hybrid DFT (HSE06) run on MgH2OCl2 (Pnma), (100) facet, 13.2 Å thick film finished: distance between the top and bottom atomic planes of the slab = 13.29 Å, shortest interatomic contact = 0.959 Å
PET-OMAD-S (machine-learned potential) run on Mo2Sn2SeS7 (Pm) (remark: doubtful: it includes the strain energy of another functional's geometry) finished: heat of formation = -0.37 eV/atom
DFT (PBEsol) run on Ti2W3, (0001) film, about 9 Å thick ({111} on the underlying cubic axes), with Al for the outermost Ti finished: workfunction = 4.57 eV
optPBE-vdW run on Ba2CdP2 (Cmc2_1), (100) facet, 6.7 Å thick film finished: conduction band minimum below the vacuum level = 2.92 eV
BEEF-vdW run on Cu3BiS4 (Pmn2_1) finished: DOS within ~0.4 eV of E_F = 0.670 states/eV per atom
hybrid DFT (HSE06) run on LaY3Ni8 (Cm) finished: DOS within ~0.4 eV of E_F = 0.370 states/eV per atom
DFT (r2SCAN) run on SrZrPt2 (P4/mmm) finished: calculated band gap = 0.00 eV
DFT (PBEsol) run on Ag2CdI4 (I-42m), (101) surface, 22.7 Å film finished: specific surface energy = 0.11 J/m2